{"compound": "tetragonal Y2PdGe2", "space_group": "P4/mbm", "system": "(100) slab, film 10.1 angstroms in thickness", "method": "DFT (r2SCAN)", "work function [eV]": 3.21}
{"compound": "triclinic CsAg3F6", "space_group": "P1", "system": "Hg at the Ag position (Hg(Ag)) (site 1 of 3), on 1 of 9 sublattice sites", "method": "r2SCAN+D3(BJ)", "total spin magnetic moment of the cell [μ_B]": 1, "maximum spin magnetic moment on a single atom [μ_B]": 0.451}
{"compound": "MgZn2HgSTe3", "space_group": "Pm", "method": "SOGGA", "volume [Å³/atom]": 28.0}
{"compound": "rhombohedral Ru2RhCoAl4", "space_group": "R3m", "system": "(11-20) slab, film 4.2 angstroms in thickness", "method": "DFT (PBEsol)", "γ_surf [J m⁻²]": 2.54}
{"compound": "PtBi2Se", "space_group": "R-3m", "system": "(11-20) surface, 5.9 Å film", "method": "SevenNet-0 (machine-learned potential)", "γ_surf [J m⁻²]": 0.43}
{"compound": "tetragonal LaYPd6", "space_group": "P4/mmm", "system": "neutral Pd vacancy (V(Pd)) (next to 8 Pd and 4 Y), 32-atom supercell, referenced to the pure elements", "method": "DFT (PBEsol)", "remark": "doubtful", "formation energy E_f [eV]": 1.81}
{"compound": "orthorhombic Ti2VO6", "space_group": "Pnnm", "method": "CHGNet 0.3.0 (machine-learned potential)", "compression modulus [GPa]": 106}
{"compound": "KTl", "system": "(11-20) film, about 11 Å thick, with Ga for the outermost Tl", "method": "DFT (PBEsol)", "mean nearest-neighbour distance [Å]": 3.236, "thickness t measured between outermost atomic centres [Å]": 8.789, "distance from a substituted site to the nearest host atom in the film [Å]": 2.747}
{"compound": "tetragonal MgRu2Ge2", "space_group": "P4/mbm", "system": "neutral antisite Mg on the Ge sublattice (Mg(Ge)), supercell of 30 atoms", "method": "DFT (r2SCAN)", "mean outward displacement of first-shell atoms from the defect site [Å]": 0.043, "displacement d_max of the most displaced host atom [Å]": 0.210}
{"compound": "cubic AuCu4Sn", "space_group": "F-43m", "system": "neutral Au vacancy (V(Au)), 24-atom supercell, referenced to the pure elements", "method": "DFT (PBEsol)", "remark": "doubtful", "formation energy E_f [eV]": 0.90}
{"compound": "InSbTe3", "space_group": "Pnma", "system": "sheet, 2 layers", "method": "DFT-LDA", "IP [eV]": 5.13}
{"compound": "orthorhombic Mg5BeNiO8", "space_group": "Immm", "method": "DFT (r2SCAN)", "remark": "doubtful", "harmonic mean of the directional hole effective masses [m0]": 2.632}
{"compound": "Ti3TaC", "space_group": "C2/m", "system": "neutral Ti vacancy (13-fold site), 30-atom cell, from the pure elements", "method": "hybrid DFT (HSE06)", "remark": "doubtful: it includes the strain energy of another functional's geometry", "formation energy E_f [eV]": 3.39}
{"compound": "tetragonal ScPd7As2", "space_group": "I4/mmm", "method": "DFT (PBEsol)", "formation energy from the elements [eV/atom]": -0.60}
{"compound": "monoclinic HgZnSSe", "space_group": "Pm", "method": "DFT (PBEsol)", "volume [Å³/atom]": 23.7}
{"compound": "orthorhombic Hf2TaNbO8", "space_group": "Cmm2", "method": "DFT (r2SCAN)", "volume [Å³/atom]": 12.2}
{"compound": "V5Cr4Zn", "space_group": "P4/mmm", "system": "(101) surface, 8.6 Å film", "method": "DFT-LDA", "remark": "doubtful: it includes the strain energy of another functional's geometry", "γ_surf [J m⁻²]": 3.35}
{"compound": "triclinic SnSi4CGe4", "space_group": "P1", "method": "DFT (r2SCAN)", "theoretical density [g cm⁻³]": 4.497, "mean nearest-neighbour distance [Å]": 2.187, "unit-cell edge length a [Å]": 5.426, "lattice parameter b [Å]": 6.555, "lattice parameter c [Å]": 6.620, "average Si nearest-neighbor distance [Å]": 2.039}
{"compound": "trigonal Cs2IrPdO6", "space_group": "P-3m1", "method": "DFT (PBEsol)", "remark": "not the ground state", "maximum spin magnetic moment on a single atom [μ_B]": 1.135}
{"compound": "monoclinic Ca2AuGe2", "space_group": "C2/m", "method": "r2SCAN+SOC", "mean density of states in a window of roughly ±0.2 eV centred on E_F [states/eV per atom]": 0.283}
{"compound": "monoclinic Nb3ReSe8", "space_group": "Cm", "method": "vdW-DF-cx", "mean density of states in a window of roughly ±0.4 eV centred on E_F [states/eV per atom]": 0.451, "maximum spin magnetic moment on a single atom [μ_B]": 0.000}
{"compound": "Cs2SnHg2Te4", "space_group": "C2/m", "method": "DFT (PBEsol)", "remark": "doubtful: the gap is so narrow that the bands may be inverted", "harmonic mean of the directional hole effective masses [m0]": 0.750}
{"compound": "orthorhombic potassium peroxide", "space_group": "Cmce", "system": "(110) slab, film 4.8 angstroms in thickness", "method": "HISS", "calculated E_g (direct) [eV]": 2.964}
{"compound": "orthorhombic Pt2Co3Cu3", "space_group": "C222", "method": "hybrid DFT (HSE06)", "remark": "doubtful: the cell isn't fully relaxed", "magnetic moment per atom [μ_B/atom]": 0.91}